- Li$_{4}$HgCl$_{6}$ [Cm, #8]: r2SCAN+rVV10 number of 5d electrons per mercury atom in filled states 10, centroid of the occupied Hg 5d PDOS (E$_{VBM}$ = 0) -5.44 eV, number of 3p electrons per chlorine atom in filled states 5.7, centroid of the occupied Cl 3p PDOS (E$_{VBM}$ = 0) -1.87 eV